DFT results

Task: estimate the DFT-r2SCAN result for Y2RhSb (P21/m).
Answer: average QTAIM charge of Y 1.65 e, average QTAIM charge of Rh -1.84 e and average QTAIM charge of Sb -1.46 e